DFT results

The (100) surface of Y2ScInN4 in I-4m2 (4.8 Å film) was studied in PBE0+D3(BJ), where its electron affinity equals 1.68 eV. Within HSE03, the (11-20) face of rhombohedral SnGe4SeTe4 in R3m (film 4.2 angstroms in thickness) is found to have an electron affinity of 3.90 eV. The (11-20) face of rhombohedral MgSiN2 (magnesium silicon nitride) in R-3m (film 8.5 angstroms in thickness) was studied in HSE06@PBE, where its electron affinity equals 1.89 eV. Within PBE0@PBE, the (110) surface of chalcopyrite AgGaSe2 in I-42d (8.4 Å film) is found to have an electron affinity of 3.67 eV.